[PBEsol on r2SCAN geometries] chlorinated m-HfO2(-111) with 2.3 on-top Cl and 6.9 bridge-site Cl per nm², one impact of a neutral 15 eV Ar atom, incident along the normal, aimed at a point 0.1 Å from the highest Hf atom, on a line that passes 0.10 Å from Hf at the top and 1.27 Å from O 1.5 Å below the top, slab at 0 K, at the moment of the greatest force on the projectile (remark: not checked against measurements; one trajectory, not a mean): potential energy U, with U = 0 for the slab at rest and the projectile infinitely far away = 9.62 eV
[r2SCAN+rVV10 on r2SCAN geometries] rearranged form of bare β-Si3N4(0001), one impact of a neutral 50 eV Ar atom, incident along the normal, on a line that passes 0.67 Å from N 0.5 Å below the top and 1.64 Å from Si 0.9 Å below the top, slab at 0 K, at the moment of the greatest force on the projectile (remark: not checked against measurements; one trajectory, not a mean): potential energy U, with U = 0 for the slab at rest and the projectile infinitely far away = 9.68 eV